DFT results

Crystal  System  Method  Remark  ΔE_el for the reaction [eV]  Reaction free energy at 200 °C with each gas at 1 bar [eV]  Reaction free energy at 300 °C with each gas at 1 bar [eV]  Reaction free energy at 400 °C with each gas at 1 bar [eV]
reaction Ru(acac)3(g) + 4 Al(CH3CH(CH2)CH3)3(g) → RuAl(s) + 3 Al(CH3CH(CH2)CH3)2(acac)(g) + 6 CH3C(CH2)CH3(g) + 3 H2(g)  acac: acetylacetonate  r²SCAN+rVV10//rev-vdW-DF2  this method missed its lab check, putting depositions too far uphill  -3.88  -9.46  -10.45  -11.44
reaction WH2Cp2(g) + 5 N2H4(g) → W(s) + 10 HCN(g) + 11 H2(g)  -  RPBE//rev-vdW-DF2  this method missed its lab check, putting depositions too far uphill  8.44  -4.62  -6.74  -8.90